Calculated properties

Q: What does r2SCAN meta-GGA give for orthorhombic Y$_{3}$InTe$_{2}$ [No. 71]?
A: The shear modulus is 33 GPa and the Young's modulus is 83 GPa.

Q: What does r2SCAN meta-GGA give for Sr2Ag3In [Cm]?
A: The shear modulus is 14 GPa and the Young's modulus is 37 GPa.

Task: estimate the r²SCAN+rVV10 result for monoclinic CsSbSe$_{2}$ [No. 14].
Answer: shear modulus 9 GPa and Young's modulus 23 GPa

Q: What does r2SCAN meta-GGA give for cubic Zr$_{4}$Pd$_{2}$N [No. 227]?
A: The shear modulus is 62 GPa and the Young's modulus is 165 GPa.

Task: estimate the r²SCAN+rVV10 result for YGa2S4 [R-3m].
Answer: shear modulus 14 GPa and Young's modulus 37 GPa

Task: estimate the r²SCAN+rVV10 result for trigonal Rb$_{2}$Cd$_{2}$Si$_{2}$O$_{7}$ [No. 162].
Answer: shear modulus 51 GPa and Young's modulus 135 GPa

Q: What does r²SCAN+rVV10 give for tetragonal Dy$_{4}$SnTe$_{3}$ [No. 139]?
A: The shear modulus is 38 GPa and the Young's modulus is 97 GPa.

Q: What does r²SCAN+U give for Sr2FeAlO6 [Fm-3m]?
A: The shear modulus is 113 GPa and the Young's modulus is 276 GPa.

Q: What does r2SCAN meta-GGA give for hexagonal Zr$_{6}$ZnTe$_{2}$ [No. 189]?
A: The shear modulus is 55 GPa and the Young's modulus is 143 GPa.

Q: What does r²SCAN+rVV10 give for monoclinic In$_{3}$Te$_{2}$Se$_{2}$ [No. 12]?
A: The shear modulus is 24 GPa and the Young's modulus is 62 GPa.

Task: estimate the r2SCAN meta-GGA result for Ru3Ir7 [C2/m].
Answer: shear modulus 247 GPa and Young's modulus 606 GPa

Q: What does DFT (PBEsol) give for orthorhombic YNiC$_{2}$ [No. 38]?
A: The shear modulus is 106 GPa and the Young's modulus is 263 GPa.

Q: What does r²SCAN+D4 give for rhombohedral Th$_{2}$SeI$_{2}$ [No. 166]?
A: The shear modulus is 10 GPa and the Young's modulus is 27 GPa.

Q: What does r²SCAN+rVV10 give for SrRh2Sn2 [P4/nmm]?
A: The shear modulus is 32 GPa and the Young's modulus is 86 GPa.

Q: What does r²SCAN+U give for MgPt3O6 [Cmmm]?
A: The shear modulus is 78 GPa and the Young's modulus is 209 GPa.

Task: estimate the r2SCAN meta-GGA result for hexagonal Nb$_{2}$Co$_{3}$Ga [No. 194].
Answer: shear modulus 81 GPa and Young's modulus 213 GPa